Compound & System & Method & Remark & Result \\
\hline
amorphous InGaZnO4 (cooled at 270 K/ps) & Zn atom (with a share of the trapped electrons; neighbours O at 2.13, 2.15, 2.17 and 2.18 Å; nearest metal In at 2.64 Å; 2.59 Å from the defect) at interstitial H (charge -1; as a hydroxyl; nearest metals Ga at 2.5 Å, Ga at 2.6 Å, Zn at 2.6 Å, Ga at 2.8 Å and Zn at 2.9 Å) & HSE06 on r²SCAN geometries & such values missed their lab check; a learned potential made the glass; it may ionize in a larger cell; metals trap two of the electrons, and in HSE06 such forms are almost never as stable as charge +1 & ⁶⁷Zn quadrupolar coupling constant C_Q 17.0 MHz; EFG tensor asymmetry 0.61 \\
amorphous mixed oxide of indium, gallium and zinc in the atomic proportions 2:1:1 & Zn atom (bonded to 4 O; 3.41 Å from the defect) at interstitial H (charge -1; as a hydroxyl; nearest metals Ga at 2.3 Å, Ga at 2.4 Å, Zn at 2.6 Å, Zn at 2.6 Å and Zn at 2.6 Å) & HSE06 on r²SCAN geometries & such values missed their lab check; a learned potential made the glass; it may ionize in a larger cell; metals trap two of the electrons, and in HSE06 such forms are almost never as stable as charge +1; the sign means little, as η is near 1 & ⁶⁷Zn quadrupolar coupling constant C_Q -17.8 MHz \\
amorphous In-Zn-O with In:Zn = 1:5 & Zn atom (with a share of the trapped electrons; neighbours O at 1.98, 1.99 and 2.00 Å; nearest metal In at 2.60 Å; 2.25 Å from the defect) at interstitial H (charge -1; as a hydroxyl; nearest metals Zn at 2.3 Å, Zn at 2.3 Å, Zn at 2.6 Å, Zn at 2.7 Å and Zn at 2.9 Å) & HSE06 on r²SCAN geometries & such values missed their lab check; a learned potential made the glass; it may ionize in a larger cell; metals trap two of the electrons, and in HSE06 such forms are almost never as stable as charge +1 & ⁶⁷Zn quadrupolar coupling constant C_Q -7.8 MHz; EFG tensor asymmetry 0.59 \\
amorphous mixed oxide of indium, gallium and zinc in the atomic proportions 1:3:6 & Zn atom (neighbours O at 1.90, 1.94 and 2.08 Å; H at 1.72 Å; nearest metal In at 2.84 Å; 1.72 Å from the defect) at an O vacancy holding two H (charge 0; as two H on metals; the missing O was bonded to 1 In, 1 Ga and 1 Zn; nearest metals Ga at 2.2 Å, Zn at 2.2 Å, In at 2.3 Å, Zn at 3.3 Å and Zn at 3.5 Å) & HSE06 on r²SCAN geometries & such values missed their lab check; a learned potential made the glass & ⁶⁷Zn quadrupolar coupling constant C_Q 25.2 MHz; EFG tensor asymmetry 0.64 \\
amorphous mixed oxide of indium, gallium and zinc in the atomic proportions 1:3:2 & Zn atom (bonded to 4 O at 1.93 to 2.01 Å), pristine structure from quench run 5 & LAK on r²SCAN geometries & such values missed their lab check; a learned potential made the glass & ⁶⁷Zn quadrupolar coupling constant C_Q 12.4 MHz \\
amorphous In-Ga-Zn oxide (In:Ga:Zn = 1:1:4) & Zn atom (neighbours O at 1.97, 2.01 and 2.02 Å; H at 1.62 Å; nearest metal Zn at 2.82 Å; 1.62 Å from the defect) at an O vacancy holding two H (charge 0; as two H on metals; the missing O was bonded to 1 In and 3 Zn; nearest metals Zn at 1.9 Å, Zn at 2.1 Å, Zn at 2.3 Å, In at 2.6 Å and Zn at 3.1 Å) & r²SCAN & such values missed their lab check; a learned potential made the glass; the sign means little, as η is near 1 & ⁶⁷Zn quadrupolar coupling constant C_Q 10.2 MHz; EFG tensor asymmetry 0.94 \\
amorphous Ga-Zn oxide (Ga:Zn = 1:5) & Zn atom (bonded to 4 O at 1.91 to 2.12 Å), defect-free, quenched sample 2 & r²SCAN with semicore states & such values missed their lab check; a learned potential made the glass & ⁶⁷Zn quadrupolar coupling constant C_Q -24.8 MHz \\
amorphous In-Zn-O with In:Zn = 1:2 & Zn atom (bonded to 4 O; 2.89 Å from the defect) at an O vacancy (charge 0; the missing O was bonded to 2 In and 2 Zn; nearest metals Zn at 1.7 Å, In at 1.8 Å, In at 2.1 Å, Zn at 2.9 Å and Zn at 3.5 Å) & LAK on r²SCAN geometries & such values missed their lab check; a learned potential made the glass; it may ionize in a larger cell & ⁶⁷Zn quadrupolar coupling constant C_Q -28.6 MHz \\